{"formula": "CdHg3Te4", "sg": "R3m", "case": "Li substituting for Hg (site 2 of 3), 1 in 12", "xc": "r²SCAN+D3(BJ)", "substitution energy [eV]": -1.02}
{"formula": "tetragonal As1 Mg1 Na1 O4", "sg": "I4̄", "case": "Mo-for-As substitution, 1/5 substitution", "xc": "DFT-PBEsol", "substitution energy [eV]": -0.47}
{"formula": "Ge", "sg": "P-3m1", "case": "Mo substituting for Ge, 1 in 36", "xc": "DFT (LDA)", "remark": "doubtful: it includes the strain energy of another functional's geometry", "substitution energy [eV]": 3.25}
{"formula": "tetragonal Hf3 Ir12 V1", "sg": "P4/mmm", "case": "Pd-for-Ir substitution (site 2 of 5), 1/24 substitution", "xc": "DFT-r2SCAN", "substitution energy [eV]": 0.57}
{"formula": "rhombohedral Al1 Nb2 V3", "sg": "R3̄m", "case": "W-for-vanadium substitution, 1/12 substitution", "xc": "DFT (LDA)", "remark": "doubtful: it includes the strain energy of another functional's geometry", "substitution energy [eV]": 0.02}
{"formula": "tetragonal Mo5 Nb2 Ti1", "sg": "I4/mmm", "case": "Hf-for-Ti substitution, 1/4 substitution", "xc": "DFT-PBEsol", "substitution energy [eV]": 0.31}
{"formula": "monoclinic Pb8 S6 Se1 Te1", "sg": "P2/m", "case": "Sn-for-Pb substitution (site 3 of 4), 1/16 substitution", "xc": "r²SCAN+rVV10", "substitution energy [eV]": 0.53}
{"formula": "rhombohedral Ca1 Hf1 La2 O6", "sg": "R3", "case": "Bi-for-Hf substitution, 1/4 substitution", "xc": "DFT-PBEsol", "remark": "doubtful: two programs disagree under PBEsol", "substitution energy [eV]": 8.11}
{"formula": "cubic Al1 Se8 V4", "sg": "F4̄3m", "case": "Ti-for-vanadium substitution, 1/8 substitution", "xc": "DFT-HSE06", "remark": "doubtful: it includes the strain energy of another functional's geometry", "substitution energy [eV]": -2.45}
{"formula": "trigonal As2 Ba1 O8 Zr1", "sg": "P3̄", "case": "Si-for-As substitution, 1/6 substitution", "xc": "DFT-HSE06", "remark": "doubtful: it includes the strain energy of another functional's geometry", "substitution energy [eV]": -2.38}
{"formula": "chalcopyrite cadmium tin arsenide", "sg": "I4̄2d", "case": "In-for-Sn substitution, 1/8 substitution", "xc": "MS-B86bl", "remark": "doubtful", "substitution energy [eV]": 0.32}
{"formula": "orthorhombic Ga1 La5 Ru2", "sg": "Fmmm", "case": "Zn-for-Ga substitution, 1/4 substitution", "xc": "rev-vdW-DF2", "remark": "doubtful: it includes the strain energy of another functional's geometry", "substitution energy [eV]": 0.58}